First-principles data

When the reaction O-H* + Co(iPr-amd)2 → O-Co(iPr-amd)* + HiPr-amd (first ligand exchange; iPr-amd = N,N'-diisopropylacetamidinato) on hydroxylated α-Al2O3(0001) surface (15.3 bridging OH nm⁻²) (1.37 nm² cell) is calculated with rev-vdW-DF2//r²SCAN+rVV10 (remark: r2SCAN+rVV10 missed its lab check on barriers; crowded by its periodic images), the E_a from the adsorbed state is 0.62 eV, the saddle-point energy relative to the separated reactants is -0.33 eV and the reverse barrier height with respect to the products in their adsorbed state is 0.33 eV.

When the recoil ejection of Hf from the surface of rearranged form of bare monoclinic HfO2(001), then modified (O replaced by S: 0.9 per nm²) (kick along the outward normal to the Hf atom, which has 5 Hf-O and 1 Hf-S bonds to the surface and lies 0.88 Å below the highest atom, 1.06 nm² cell at 0 K) is calculated with r²SCAN molecular dynamics (remark: not checked against measurements; may be off, as the trajectory didn't conserve energy well), the E_th for ejection of Hf as HfO2 is 14.8 eV.

We ran r²SCAN-D4//ωB97X-D3(BJ) on the gas-phase reaction SiI(OCH3)3 + HI → SiI2(OCH3)2 + CH3OH and found that its ΔH_rxn at 298 K is 42.2 kJ/mol.

We ran r²SCAN+rVV10 on the reaction Si2H6(g) → SiH3* + SiH3* (dissociative adsorption) at the two atoms of one dimer (bare As and bare As) on clean AlAs(001)-c(4×4)β (the dimer is the middle one of its block, 1.28 nm² cell) (remark: its k-points omit Γ, so the gap may be too wide) and found that its calculated band gap of the thin slab before the reaction step (surface states included) is 1.17 eV and its calculated HOMO–LUMO gap of the thin slab at the TS (including surface states) is 1.16 eV.

When the Ca–Si complex (Ca_Al–Si_Al) in 2H-aluminum nitride (charge 0) is calculated with r²SCAN, the QTAIM charge of a single N atom 1.2 Å away from the defect centre is -2.31 e, the QTAIM charge of a single N atom 2.3 Å away from the defect centre is -2.38 e, the QTAIM charge of a single N atom 2.4 Å away from the defect centre is -2.38 e, the QTAIM charge of a single Al atom 2.6 Å away from the defect centre is 2.40 e, the mean QTAIM charge q(N) of 2 atoms 2.7 Å from the centre of the defect is -2.31 e and the QTAIM charge of a single N atom 3.2 Å away from the defect centre is -2.38 e.

When a Zn atom (bonded to 4 O; 3.04 Å from the defect) at interstitial H (charge +1; as a hydroxyl; nearest metals Ga at 2.5 Å, Zn at 2.6 Å, In at 3.0 Å, Zn at 3.0 Å and Zn at 3.1 Å) in a-In–Ga–Zn–O with cation ratio In:Ga:Zn = 1:3:6 is calculated with HSE06 on r²SCAN geometries (remark: such values missed their lab check; a learned potential made the glass), the ⁶⁷Zn C_Q is -25.2 MHz.

When Ti segregant at the N-terminated Ir(111)/TiN(111) coincidence interface (one solute atom per 1.02 nm², matched at 16:13 surface cells, rotated by 13.9°, TiN strained by 0.8% and 0.8%) is calculated with r²SCAN (remark: this method missed its lab check; an idealized interface, with no sites tried inside the TiN), the effect of solute on work of separation, per solute atom, Rice-Wang (positive = cohesion-enhancing, negative = embrittling), Ir-side fracture surface carrying the solute is 0.45 eV and the solute-induced change in work of separation, with the solute on the Ir side after fracture is 0.07 J/m2.

We ran HSE on an Au substitutional on Ti (Au_Ti) in tetragonal strontium titanate (I4/mcm, #140) (charge -2, spin 1/2, about C1 symmetry, nucleus: Au with 6 O at 2.09 to 2.33 Å, part of the defect and with the most spin) (remark: this charge is never the stable one; some of the distortion may be the host's own) and found that its integrated spin magnetization in the atom's Voronoi volume is 0.562 electrons, its s-orbital spin population in the atom's PAW sphere is -0.012 electrons, its p-orbital spin population in the atom's PAW sphere is -0.007 electrons and its d-projected spin magnetization within the atom's PAW sphere is 0.579 electrons.

When the gas-phase protolysis Ru(MeCp)2 + HCl → Ru(MeCp)Cl + MeCpH (MeCpH: 1-methylcyclopentadiene) is calculated with ωB97X-D3(BJ), the activation entropy at 298 K and 1 bar relative to the separated reactants on the singlet surface is -137.3 J/(mol K) and the zero-point energy correction to the activation enthalpy from separated reactants (singlet pathway) is 8.8 kJ/mol.

We ran HSE06-D3(BJ)//r²SCAN+rVV10 on the etch step (*Si)2SiF2 + Cl2(g) → (*Si)SiClF2 + *SiCl (Cl2 breaking the Si-Si back bond; once the site has reacted with 1 F2) on (2×1)-reconstructed Si(100) surface with each dimer atom capped by a single F (1.18 nm² cell) (remark: not checked against measurements; the molecule's second half may instead land elsewhere or escape) and found that its product energy relative to the separated reactants is -2.45 eV.

We ran r²SCAN on nickel germanide (Pnma, #62) (MnP-type structure, axes b < a < c, in tension along [001], other stresses relaxed) and found that its bond length d of the most stretched Ni–Ni pair at a tensile strain of 10% is 3.573 Å.

When interstitial F at the coincidence interface of Si-terminated CoSi2(111) with bcc Ta(110) (one solute atom per 1.22 nm², matched at 5:8 surface cells, rotated by 24.7°, Ta strained by 0.5% and -1.5%) is calculated with RPBE (remark: not checked against measurements; an idealized interface, with no sites tried inside the Ta), the segregation energy from its most stable form, which pushes one Co off its site into an interstice, in bulk CoSi2 (negative if bound) (most stable site) is -0.83 eV.

When a Ta substitutional on Zn (Ta_Zn) in Zn3MgSe4 (P-43m, #215) (an ordered alloy) is calculated with DD-RSH-CAM, the nearest-neighbor Ta-Se distance (charge state +3) is 2.41 Å, the off-centre displacement of the Ta atom at charge +3 is 0.01 Å, the nearest-neighbor Ta-Se distance (charge state +2) is 2.45 Å, the off-centre displacement of the Ta atom at charge +2 is 0.01 Å, the nearest-neighbor Ta-Se distance (charge state +1) is 2.53 Å and the off-centre displacement of the Ta atom at charge +1 is 0.00 Å.

When an In atom (bonded to 5 O; 2.43 Å from the defect) at an O vacancy with one H 3.7 Å away (charge -1; as H on metal; the missing O was bonded to 3 In; the metals nearest to the vacant site are In at 1.9 Å, In at 2.0 Å, In at 2.4 Å, In at 2.7 Å and Zn at 4.0 Å) in amorphous In-Zn oxide (In:Zn = 5:1) is calculated with HSE06 on r²SCAN geometries (remark: such values missed their lab check, which had only other elements; a learned potential made the glass; the structure isn't a minimum in HSE06; it may ionize in a larger cell; metals trap two of the electrons, and in HSE06 such forms are almost never as stable as charge +1), the ¹¹⁵In C_Q is 272 MHz.

We ran HSE on the Ca–Cl complex (Ca_Zr–Cl_O) in m-zirconia (charge -2, spin 1/2, on the O site with 3 Zr at a mean 2.09 Å, about C1 symmetry, nucleus: Ca with 6 O at 2.21 to 2.45 Å and 1 Cl at 2.66 Å, part of the defect, 3.63 Å from the atom with the most spin) and found that its ⁴³Ca quadrupolar coupling constant C_Q is -2.71 MHz, its quadrupole asymmetry parameter is 0.68, its integrated spin magnetization in the atom's Voronoi volume is 0.001 electrons and its d-projected spin magnetization within the atom's PAW sphere is 0.001 electrons.

We ran r²SCAN+rVV10//rev-vdW-DF2 on C2H2/Rh(100) (remark: the same calculation in rev-vdW-DF2 missed its lab check on binding energies) and found that its harmonic free energy of adsorption at 10 Pa and 200 °C is -2.42 eV, its harmonic free energy of adsorption at 10 Pa and 300 °C is -2.17 eV and its harmonic free energy of adsorption at 10 Pa and 400 °C is -1.91 eV.

We ran r²SCAN on an O atom (bonded to 2 Ga and 1 Zn; 3.73 Å from the defect) at an O vacancy (charge 0; the missing O was bonded to 3 Ga; nearest metals Ga at 1.5 Å, Ga at 1.6 Å, Ga at 2.1 Å, Ga at 3.6 Å and Ga at 3.7 Å) in amorphous GaZnO_x (Ga/Zn = 5/1) (remark: such values missed their lab check; a learned potential made the glass) and found that its nuclear quadrupole coupling constant C_Q of ¹⁷O is 4.83 MHz and its η (EFG) is 0.37.

When the reaction Mo(N(CH3)2)4(g) + 5/2 N2H4(g) → MoN(s) + 8 HCN(g) + 13 H2(g) is calculated with rev-vdW-DF2 (remark: this method missed its lab check, putting depositions too far uphill), the E_elec(products) − E_elec(reactants) is 11.44 eV, the reaction free energy ΔG(T = 200 °C, p_i = 1 bar for each gas) is -3.13 eV, the reaction free energy ΔG(T = 300 °C, p_i = 1 bar for each gas) is -5.48 eV and the reaction free energy ΔG(T = 400 °C, p_i = 1 bar for each gas) is -7.86 eV.

We ran HSE06-D3(BJ)//r²SCAN+rVV10 on the etch step (*Ge)(*GeH)Ge(OH)2 + H2O(g) → (*Ge)Ge(OH)3 + *GeH2 (H2O breaking the Ge-Ge chain bond; once the site has reacted with 1 H2O) on hydrogen-terminated germanium (110) with one Ge-H bond per top-layer atom (1.36 nm² cell) (remark: r2SCAN+rVV10 missed its lab check on barriers) and found that its E_a (from the adsorbed state) is 1.85 eV, its relative TS energy (separated reactants = 0) is 1.39 eV and its reverse activation barrier is 0.81 eV.

When Pt on Zr's site at the I2 stacking fault on (0001) in zirconium (P63/mmc, #194) is calculated with r²SCAN (remark: this method missed its lab check), the Δγ per 1% of sites (dilute random solution estimate) is -12.6 mJ/m².

We ran HSE06 on r²SCAN geometries on a Ga atom (bonded to 4 O; 3.93 Å from the defect) at an O vacancy (charge 0; the missing O was bonded to 3 In and 1 Ga; nearest metals Ga at 1.6 Å, In at 2.1 Å, In at 2.6 Å, In at 2.6 Å and Ga at 3.6 Å) in amorphous InGaO_x (In/Ga = 1/1) (remark: such values missed their lab check; a learned potential made the glass) and found that its quadrupole interaction constant C_Q of the ⁷¹Ga nucleus is 20.8 MHz.

We ran HISS on the Ge dangling bond backed by Si_2Ge, with added Cl, in the interface region of SiO2 on a strain-relaxed Si0.5Ge0.5(001) substrate (0.9 Å into the Si0.5Ge0.5 from interface 1) (remark: one site in one model; the site was built around H, so may be tight; a lower structure may be missing; not checked against measurements) and found that its E_b(Cl) at constant q = 0 (vs. free Cl atom, E_b > 0 means bound) is 3.41 eV, its chlorine binding energy referenced to the free atom (Fermi energy at the Si0.5Ge0.5 valence-band maximum, positive if favourable) is 3.41 eV, its Cl binding energy E_b (free-atom reference, positive if bound, E_F at Si0.5Ge0.5 midgap) is 3.41 eV and its E_bind(Cl) (isolated-atom reference, exothermic positive, E_F = E_CBM of Si0.5Ge0.5) is 2.82 eV.

When the pre-reactive complex for the protonolysis reaction PtF6 + CH3OH → Pt(CH3O)F5 + HF in the gas phase (triplet) is calculated with PW6B95-D3(BJ)//ωB97X-D3(BJ) (remark: not checked against measurements; strong spin-orbit coupling is left out), the relative enthalpy at 298 K (vs. separated reactants) is -142.5 kJ/mol.

We ran ωB97M-V//ωB97X-D3(BJ) (ωB97X-V for some structures) on the encounter complex for gas-phase conversion of WH3(O)Cl and AlH3 into WH4(O) and AlH2Cl by ligand exchange (singlet) (remark: not checked against measurements) and found that its relative enthalpy at 298 K (vs. separated reactants) is -121.0 kJ/mol.

We ran harmonic transition-state theory on optB88-vdW//rev-vdW-DF2 on the reaction Al(dmap)I2* → Al(dmap)I* + I* on Al-terminated NiAl(100) (dmap: 1-dimethylamino-2-propoxide) (remark: the same calculation in rev-vdW-DF2 missed its lab check on barriers; no saddle, as the path falls straight to the products) and found that its base-10 logarithm of the forward reaction rate constant in s⁻¹ at 200 °C is 11.2, its base-10 logarithm of the forward reaction rate constant in s⁻¹ at 300 °C is 11.5, its base-10 logarithm of the forward reaction rate constant in s⁻¹ at 400 °C is 11.7, its log10 k_b (s⁻¹ per site, unit coverages) at 300 °C is 8.7 and its log₁₀ of the surface reaction probability per collision from the gas phase at 300 °C is 0.0.

When a F interstitial (F_i) in orthorhombic tantalum(V) nitride is calculated with HSE (remark: the guest may have taken a host atom's site), the nearest-neighbor F-Ta distance (charge state +5) is 2.15 Å.

We ran r²SCAN on HSE06 geometries on the Mn–vacancy complex (Mn_Ga–Vac_Ga) in α-gallium nitride (charge -2, spin 3/2, about Cs symmetry, nucleus: Mn with 4 N at 1.72 to 1.99 Å, part of the defect and with the most spin) (remark: may be spin-contaminated) and found that its integrated spin magnetization in the atom's Voronoi volume is 3.001 electrons.

When a Zn atom (bonded to 5 O; 3.28 Å from the defect) at an O vacancy holding one H (charge -1; as H on metal; the missing O was bonded to 2 In and 1 Ga; nearest metals In at 1.9 Å, Ga at 1.9 Å, In at 2.4 Å, Zn at 2.6 Å and Zn at 3.3 Å) in a-In–Ga–Zn–O with cation ratio In:Ga:Zn = 2:1:3 is calculated with HSE06 on r²SCAN geometries (remark: such values missed their lab check; a learned potential made the glass; it may ionize in a larger cell; metals trap two of the electrons, and in HSE06 such forms are almost never as stable as charge +1), the ⁶⁷Zn C_Q is -12.1 MHz.

When the band of the bend of OH bonded to Ga and In (the 2nd highest in wavenumber of 3 such; one mode per cell) at the reacting site before the step O-H* + O-SiH2(NEt2)* → (O)2SiH2* + HNEt2 (earlier: SiH2(NEt2)2 binds at O-H and loses NEt2 as HNEt2) on OH-terminated amorphous InGaZnO4 (6.9 OH nm⁻²) (1.2 nm² cell) is calculated with rev-vdW-DF2 (remark: such values missed their lab check in r2SCAN+rVV10; one small patch, and a learned potential made the glass), the harmonic normal-mode frequency is 1026 cm-1.

We ran ωB97M-V//r²SCAN+rVV10 on the etch step (*O)2SiF2 + HF(g) → (*O)SiF3 + *OH (HF breaking the Si-O back bond, with a neighbouring group of the surface as the proton's relay) on silanol-terminated alpha-quartz SiO2 (0001) surface, 9.7 OH nm⁻², all geminal (1.44 nm² cell) (remark: not checked against measurements) and found that its binding energy of the reactant on the surface before reaction (negative if bound) is -0.64 eV.

We ran r²SCAN+rVV10//rev-vdW-DF2 on the elementary step SiI2OC(CH3)(CHC(CH3)(O))* → SiI2* + acac* on Ni/Si-terminated NiSi(010), axis setting b < a < c (acac: acetylacetonate) (remark: the same calculation in rev-vdW-DF2 missed its lab check; the saddle has no imaginary mode on a rigid slab; the barrier may be too low, as DFT didn't follow the whole path) and found that its E_TS − E_IS, with the adsorbed reactant as initial state is 0.91 eV.

We ran r²SCAN on diffusion of the pair of substitutional S and a vacancy on Si sites in bulk C11b MoSi2 (remark: not checked against measurements) and found that its migration energy barrier is 1.15 eV.